Calculated properties

detailed balance with unit sticking on rev-vdW-DF2 predicts that AlCpI2 adsorbed on Al-terminated D023-ZrAl3(110) (remark: this method missed its lab check on binding energies; some starts fell apart, so it may be short-lived) has a log10 of the desorption rate constant in s⁻¹ at 200 °C of -8.1, a log10 of the desorption rate constant in s⁻¹ at 300 °C of -3.6 and a log10 of the desorption rate constant in s⁻¹ at 400 °C of -0.5.
detailed balance with unit sticking on rev-vdW-DF2 gives CpH on the Al/Ru-terminated RuAl(110) surface (remark: this method missed its lab check on binding energies) a log10 of the desorption rate constant in s⁻¹ at 200 °C of -3.7, a log10 of the desorption rate constant in s⁻¹ at 300 °C of 0.1 and a log10 of the desorption rate constant in s⁻¹ at 400 °C of 2.7.
detailed balance with unit sticking on rev-vdW-DF2 predicts that Al(CH3CH(CH2)CH3)2(iPr-amd) adsorbed on Al-terminated NiAl(100) (iPr-amd: N,N'-diisopropylacetamidinate) (remark: this method missed its lab check on binding energies) has a log10 of the desorption rate constant in s⁻¹ at 200 °C of 0.8, a log10 of the desorption rate constant in s⁻¹ at 300 °C of 4.6 and a log10 of the desorption rate constant in s⁻¹ at 400 °C of 7.2.
detailed balance with unit sticking on optB88-vdW//rev-vdW-DF2 gives CH₃F adsorbed on Al/Cu-terminated η2-CuAl (001) (b < c < a axis convention) (remark: the same calculation in rev-vdW-DF2 missed its lab check on binding energies) a log10 of the desorption rate constant in s⁻¹ at 200 °C of 11.0, a log10 of the desorption rate constant in s⁻¹ at 300 °C of 11.6 and a log10 of the desorption rate constant in s⁻¹ at 400 °C of 12.0.
detailed balance with unit sticking on rev-vdW-DF2 gives cyclo[C(CHCH3)CHCHCHCH] adsorbed on Rh(100) (remark: this method missed its lab check on binding energies) a log10 of the desorption rate constant in s⁻¹ at 200 °C of -23.7, a log10 of the desorption rate constant in s⁻¹ at 300 °C of -16.3 and a log10 of the desorption rate constant in s⁻¹ at 400 °C of -11.1.
detailed balance with unit sticking on optB88-vdW//rev-vdW-DF2 predicts that adsorbed HF on θ-CuAl₂(101) with mixed Al/Cu termination (remark: the same calculation in rev-vdW-DF2 missed its lab check on binding energies) has a log10 of the desorption rate constant in s⁻¹ at 200 °C of 11.4, a log10 of the desorption rate constant in s⁻¹ at 300 °C of 11.8 and a log10 of the desorption rate constant in s⁻¹ at 400 °C of 12.1.